{"formula": "V_O near the SiO2/Si0.75Ge0.25(001) interface, Si0.75Ge0.25 strained to Si", "case": "5.7 Å into the amorphous SiO2 from interface 1, total charge 0, reaction: Si-Si + HCl → Si-Cl + H-Si", "xc": "r²SCAN + harmonic transition-state theory", "remark": "one path at one site in one model; an end point may not be fully relaxed; may include a change elsewhere in the stack; more than one step, with one saddle converged; only H's modes are counted; no tunnelling; not checked against measurements", "k_H/k_D for the reverse reaction at 125 °C": 2.6, "k_H/k_D for the reverse reaction at 400 °C": 1.9}